[GGA-PBEsol] sulfur adatom on ruthenium (0001) (remark: not checked against measurements): energy of adsorption from the free atom (negative for stable adsorption) = -6.299 eV
[r²SCAN+rVV10] single Cu adatom on a bilayer of Ni adopting the in-plane lattice of Cu(111) (remark: this method missed its lab check on metal adatoms; the added element's arrangement is assumed): energy of adsorption from the free atom (negative for stable adsorption) = -3.309 eV
[RPBE] Cu monomer on Mo(110) with a quarter of the first-layer atoms replaced by Al (remark: the same calculation in r2SCAN+rVV10 missed its lab check on metal adatoms; the added element's arrangement is assumed): energy of adsorption from the free atom (negative for stable adsorption) = -2.870 eV
[RPBE] fluorine adatom on tungsten (110) (remark: not checked against measurements): energy of adsorption from the free atom (negative for stable adsorption) = -4.664 eV
[GGA-PBEsol] single Pt adatom on Pt(110)-(1×2), with missing rows (remark: the same calculation in r2SCAN+rVV10 missed its lab check on metal adatoms): energy of adsorption from the free atom (negative for stable adsorption) = -5.909 eV
[GGA-PBEsol] chlorine adatom on aluminum (111) (remark: not checked against measurements): energy of adsorption from the free atom (negative for stable adsorption) = -3.726 eV
[GGA-PBEsol] single Ru adatom on 3% biaxially tensile-strained Ir(111) (remark: the same calculation in r2SCAN+rVV10 missed its lab check on metal adatoms; functionals disagree on its spin): energy of adsorption from the free atom (negative for stable adsorption) = -6.264 eV
[HSE06+D3(BJ)//r²SCAN+rVV10] single Cr adatom on a MoS2 monolayer (remark: the same calculation in r2SCAN+rVV10 missed its lab check on metal adatoms): energy of adsorption from the free atom (negative for stable adsorption) = -1.368 eV
[GGA-PBEsol] single Ag adatom on H-terminated Si(111) (one H per surface Si atom) (remark: the same calculation in r2SCAN+rVV10 missed its lab check on metal adatoms): energy of adsorption from the free atom (negative for stable adsorption) = -0.930 eV
[r²SCAN+rVV10] rhodium adatom on titanium (0001) (remark: this method missed its lab check on metal adatoms): energy of adsorption from the free atom (negative for stable adsorption) = -6.310 eV
[GGA-PBEsol] Ru monomer on Ta(110) with a quarter of the first-layer atoms replaced by Bi (remark: the same calculation in r2SCAN+rVV10 missed its lab check on metal adatoms; the adatom is metastable, as it's lower once it enters or rearranges the surface; probably depends on the cell's size; the added element's arrangement is assumed): energy of adsorption from the free atom (negative for stable adsorption) = -7.153 eV
[HSE06+D3(BJ)//r²SCAN+rVV10] a single Rh adatom on bare wurtzite ZnO(10-10) (remark: the same calculation in r2SCAN+rVV10 missed its lab check on metal adatoms): energy of adsorption from the free atom (negative for stable adsorption) = -1.989 eV